α-cristobalite SiO2(101) with 4.9 Si-CH3 per nm², etch step (*O)3Si(CH3) + H2O(g) → (*O)2Si(CH3)(OH) + *OH (H2O breaking the Si-O back bond), 1.63 nm² surface cell
functional: HSE06-D3(BJ)//r²SCAN+rVV10 with a ωB97M-V cluster correction
remark: r2SCAN+rVV10 missed its lab check on barriers; a lower path may exist
Ea (from the adsorbed state): 1.86 eV
relative TS energy (separated reactants = 0): 1.53 eV
reverse barrier height: 0.43 eV
overall activation barrier ΔE‡ (largest uphill difference between any state and a subsequent one): 1.86 eV

F-Si(100) surface (2×1, 1 F on each dimer atom), etch step (*Si)2(*SiF)SiF + H2O(g) → (*Si)2(*SiF)Si(OH) + HF(g) (H2O replacing F), 1.18 nm² surface cell
functional: r²SCAN+rVV10
remark: this method missed its lab check on barriers
Ea (from the adsorbed state): 1.14 eV
relative TS energy (separated reactants = 0): 0.54 eV
energy barrier for the back reaction from the adsorbed product complex: 0.82 eV